DFT results

Ga5P2AsSb2 in Cm, neutral As-on-Sb antisite (site 1 of 2), 30-atom cell, from the pure elements by MACE-MPA-0 (machine-learned potential) => formation energy -0.4 eV
AgMo in P2_1/m, no. 11, (010) facet, 10.2 Å film by PBEsol => N(E) within ~0.2 eV of E_F 0.648 states/eV per atom
CdHg2Te3 in P3m1, As substituting for Te (next to 1 Cd and 3 Hg), 1 in 12 by r2SCAN => unit-cell edge length a 4.622 Å, lattice parameter c 11.25 Å, ⟨d⟩ from the doped site to its 4 NNs 2.587 Å, ΔV/V (per-atom volumes) -2.310 %
paraelectric lithium tantalate by RPBE => computed bandgap 3.3 eV; vs lab value: LiTaO3 (R3c): band gap = 4.7 eV
CoMnP in Pnma, no. 62, (010) facet, 5.1 Å film by PBEsol => mean nearest-neighbour distance 2.211 Å, film thickness t from the outermost nuclear positions 3.525 Å, minimum nearest-neighbour distance 2.121 Å
cristobalite-like germanium diselenide in I-42d, no. 122, (110) facet, 8.1 Å film by LDA (remark: doubtful: it includes the strain energy of another functional's geometry) => surface energy 0.6 J/m^2
As3In6P2Sb in Pm, no. 6 by PBEsol => average volume per atom 28 Å^3/atom
zinc blende Si0.5Ge0.5, (110) facet, 7.9 Å film, hydrogen-capped by r2SCAN => IP 4.7 eV